Computed values

Crystal  Symmetry  System  Method  Remark  Result
W3Ni2N  P4_132, cubic  neutral N on the Ni site (NNi), 24-atom host supercell  PBEsol+DMFT  -  max. long-lived d moment (PM state) 0.066 μ_B; maximum instantaneous local moment of a d shell 1.060 μ_B
Ti5NbCo4  P4/mmm  -  GGA-PBEsol  without LO-TO splitting  maximum zone-center phonon frequency (no LO-TO splitting) 301 cm-1